We ran r2SCAN-D4//ωB97X-D3(BJ) on the gas-phase ion-pair formation e⁻ + AlMe2Cl → AlMe2⁺ + Cl⁻ + e⁻ (remark: not checked against measurements) and found that its thermochemical reaction threshold ΔE(0 K) is 7.89 eV. We ran CCSD(T)//ωB97X-D3(BJ) on the gas-phase electron-impact dissociative ionization ZrF(OH)3 + e⁻ → F⁺ + Zr(OH)3 + 2e⁻ (remark: not checked against measurements) and found that its thermochemical reaction threshold ΔE(0 K) is 24.03 eV. We ran ωB97M-V//ωB97X-D3(BJ) on the gas-phase ion-pair formation e⁻ + CFClI → CFCl⁺ + I⁻ + e⁻ (remark: not checked against measurements) and found that its thermochemical reaction threshold ΔE(0 K) is 8.30 eV. We ran CCSD(T)//ωB97X-D3(BJ) on gas-phase dissociative attachment (e + InCl2(OSiH3) → SiH3O + InCl2⁻) (remark: not checked against measurements) and found that its thermochemical reaction threshold ΔE(0 K) is 0.45 eV. When the gas-phase dissociative ionization e⁻ + Te(SiH3)Cl → Te(SiH3)⁺ + Cl + 2 e⁻ is calculated with r2SCAN-D4//ωB97X-D3(BJ) (remark: not checked against measurements), the thermochemical reaction threshold ΔE(0 K) is 11.03 eV. When electron ionization of gaseous HfCl(NH3) with neutral loss of HfCl to leave NH3⁺ and 2 free electrons is calculated with ωB97M-V//ωB97X-D3(BJ) (remark: not checked against measurements), the thermochemical reaction threshold ΔE(0 K) is 11.18 eV. We ran B2GP-PLYP-D3(BJ)//ωB97X-D3(BJ) on the SnCl2⁺ + F + 2e⁻ channel in electron ionization of gaseous SnFCl2 (remark: not checked against measurements) and found that its thermochemical reaction threshold ΔE(0 K) is 12.74 eV. We ran ωB97M-V//ωB97X-D3(BJ) on the gas-phase dissociative ionization e⁻ + Zn(SMe)2 → Zn(SMe)⁺ + SMe + 2 e⁻ (remark: not checked against measurements) and found that its thermochemical reaction threshold ΔE(0 K) is 11.05 eV.